Compound & Space group & Method & Frequency of the lowest Γ-point optical mode (negative values denote imaginary frequencies) [1/cm] \\
\hline
MgTiIrRh & F-43m & BEEF-vdW & 172.6 \\